monoclinic hafnium oxide, H_i–Ba_Hf complex, charge 0, spin 1/2, about C1 symmetry, nucleus: O with 1 O at 2.04 Å and 4 Hf at 2.12 to 2.77 Å, with the most spin by DD-PBE0 on HSE06 geometries (remark: this charge is never the stable one) => Fermi contact hyperfine coupling a_iso of ¹⁷O -81.1 MHz, anisotropic part b of the ¹⁷O hyperfine interaction (A∥ = a_iso + 2b) -86.7 MHz, ¹⁷O quadrupolar coupling constant C_Q -7.51 MHz, spin density integrated over the atom's Voronoi cell 0.526 electrons